Simulation summary

Formula, Space group, Method, Result, experimental value
Re3S2Br5, "I-4, No. 82", PBE, crystallographic density D_x 4.42 g/cm3; formation energy with respect to competing phases 4 meV/atom; cohesion energy 4.12 eV per atom, -
Fe(OH)3, "P63, No. 173", r2SCAN, crystallographic density D_x 3.39 g/cm3; formation energy with respect to competing phases 34 meV/atom; cohesion energy 4.13 eV per atom, "Fe(OH)3 (monoclinic, P21/c): density = 3120 kg/m³; Fe(OH)3 (phase not stated): cohesive energy = 2639.8 kJ/mol (298.15 K, atomisation enthalpy at 298 K)"
scheelite-type UGeO4, -, r2SCAN+U, crystallographic density D_x 8.47 g/cm3; formation energy with respect to competing phases 2 meV/atom, -
KAgCl2, "R-3m, No. 166", r2SCAN+rVV10, crystallographic density D_x 3.65 g/cm3; cohesion energy 3.13 eV per atom, -